Simulation summary

In experiments on V3Ge (Pm-3n), the formation enthalpy is -141.2 kJ/mol (cubic, 298 K). AM05 gives Cr3Si-type V3Ge a formation energy of -0.40 eV/atom.
MS2 gives WMoRh2 (space group Cmmm, No. 65) an average volume per atom of 14.5 Å^3/atom.